crystal; space group; system; functional; remark; result
Cu2NiCo4(11-20); #160; 3.7 Å thick layer; WC; -; "density of states within about 0.2 eV of the Fermi level 1.286 states/eV per atom; largest spin moment on one atom 1.958 μB"
Co2VNb; #123; -; r2SCAN; -; "density of states within about 0.2 eV of the Fermi level 0.986 states/eV per atom; mean Fermi velocity 3.044 10⁵ m/s; spin polarisation near the Fermi level 33.09 %; largest spin moment on one atom 0.981 μB"
PtGeSb(0 1 0); #14; 12.9 Å thick layer; SG4; -; density of states within about 0.2 eV of the Fermi level 0.324 states/eV per atom
Cu4Pt3(11-20); #160; 6.7 Å thick layer; r2SCAN+D3(BJ); -; density of states within about 0.2 eV of the Fermi level 0.719 states/eV per atom
BaCoNiP2; -; (100) film, about 8 Å thick, with Eu for the outermost Ba; r2SCAN; -; "density of states within about 0.2 eV of the Fermi level 0.554 states/eV per atom; spin polarisation near the Fermi level 41.03 %; largest spin moment on one atom 6.897 μB"
Pt2FeZr5(1 0 0); #55; 3.6 Å thick layer; PBEsol; -; density of states within about 0.2 eV of the Fermi level 0.954 states/eV per atom
Cu4RuY5(1 0 1); #123; 10.0 Å thick layer; rev-vdW-DF2; doubtful; density of states within about 0.2 eV of the Fermi level 0.826 states/eV per atom
InMg2Ba6(1 0 0); #69; 12.1 Å thick layer; BLYP; -; density of states within about 0.2 eV of the Fermi level 0.994 states/eV per atom
InPt4(1 0 0); #87; 12.5 Å thick layer; LDA; -; density of states within about 0.2 eV of the Fermi level 0.913 states/eV per atom
Hf3Pd2In3; P-62m; (10-10) surface, 12.9 Å film; r2SCAN; -; density of states within about 0.2 eV of the Fermi level 0.656 states/eV per atom
PtLaGe3(1 0 0); #107; 9.0 Å thick layer; TM; doubtful; density of states within about 0.2 eV of the Fermi level 0.293 states/eV per atom
Ni4Fe3(0 1 0); #71; 8.8 Å thick layer; PBEsol; -; "density of states within about 0.2 eV of the Fermi level 1.036 states/eV per atom; spin polarisation near the Fermi level -59.76 %; largest spin moment on one atom 2.860 μB"
In4Ag(1 0 0); #87; 3.4 Å thick layer; HISS; doubtful; density of states within about 0.2 eV of the Fermi level 0.591 states/eV per atom
CrRh3; P63/mmc; -; r2SCAN-L; -; "density of states within about 0.2 eV of the Fermi level 1.178 states/eV per atom; spin polarisation near the Fermi level 24.44 %; largest spin moment on one atom 2.311 μB"
Pt4YGe; -; film with its surfaces parallel to the (001) planes, thickness t ≈ 14 Å (ordered-cell indices), La substitution at the outermost Y sites; r2SCAN; -; density of states within about 0.2 eV of the Fermi level 0.372 states/eV per atom
YCaSeS(11-20); #160; 9.9 Å thick layer; HISS; -; density of states within about 0.2 eV of the Fermi level 0.473 states/eV per atom
AlZn2Au2(1 1 0); #36; 12.5 Å thick layer; optB88-vdW; -; density of states within about 0.2 eV of the Fermi level 0.258 states/eV per atom
PtPdZn4; C2/m; -; HISS; -; density of states within about 0.2 eV of the Fermi level 0.216 states/eV per atom
NbHf2CN2(1 1 0); #107; 11.2 Å thick layer; PBEsol; -; density of states within about 0.2 eV of the Fermi level 0.323 states/eV per atom
CrCo3; -; (0001) film, about 8 Å thick, with Ir for the outermost Co; r2SCAN; doubtful: the cells may be in different spin or electronic states, so their differences needn't come from the stated change; "density of states within about 0.2 eV of the Fermi level 0.857 states/eV per atom; spin polarisation near the Fermi level -31.73 %; largest spin moment on one atom 2.311 μB"
AlNiPt2Co2; -; film with its surfaces parallel to the (010) planes, thickness t ≈ 7 Å (ordered-cell indices), Cu substitution at the outermost Al sites; HISS; -; "density of states within about 0.2 eV of the Fermi level 0.223 states/eV per atom; spin polarisation near the Fermi level -1.59 %; largest spin moment on one atom 2.556 μB"
Al2AgAu2La(10-10); #164; 11.5 Å thick layer; PBEsol; -; density of states within about 0.2 eV of the Fermi level 0.603 states/eV per atom
Pt3Sc2Ca(1 1 0); #123; 9.2 Å thick layer; HSE06; doubtful; density of states within about 0.2 eV of the Fermi level 0.409 states/eV per atom
TiCoGe; -; (10-10) film, about 10 Å thick (on the ordered crystal's own axes), with Mo for the outermost Co; HSE06; -; density of states within about 0.2 eV of the Fermi level 0.468 states/eV per atom
Zn2Au2Ti(0 0 1); #63; 8.6 Å thick layer; rev-vdW-DF2; -; density of states within about 0.2 eV of the Fermi level 0.668 states/eV per atom
IrY2Si2(1 0 0); #127; 12.9 Å thick layer; r2SCAN; -; density of states within about 0.2 eV of the Fermi level 0.584 states/eV per atom
ZrHfAsP(11-20); #160; 7.3 Å thick layer; N12; -; density of states within about 0.2 eV of the Fermi level 0.396 states/eV per atom
TiAgZnIn; P4mm; (110) surface, 6.3 Å film; r2SCAN; -; density of states within about 0.2 eV of the Fermi level 0.814 states/eV per atom
Ag3Au4Pd; -; film with its surfaces parallel to the (100) planes, ~10 Å thick ({110} of the parent tetragonal lattice), outermost Ag replaced by Cd; optB88-vdW; doubtful; density of states within about 0.2 eV of the Fermi level 0.283 states/eV per atom
Ni2Si; -; (100) film, about 8 Å thick, with Pd for the outermost Ni; PBEsol; -; density of states within about 0.2 eV of the Fermi level 0.386 states/eV per atom
CeCoGeH; -; (100) film, about 10 Å thick; r2SCAN; -; density of states within about 0.2 eV of the Fermi level 1.551 states/eV per atom
Hf3Si(1 1 1); #221; 12.2 Å thick layer; LDA; -; density of states within about 0.2 eV of the Fermi level 1.044 states/eV per atom